Computed values

A Zn atom (bonded to 4 O at 1.92 to 2.12 Å) in am-InGaZnO4 (defect-free, quenched sample 5) was studied in HSE06 on r2SCAN geometries (remark: such values missed their lab check; a learned potential made the glass), where its QCC C_Q for Zn-67 equals 22.6 MHz.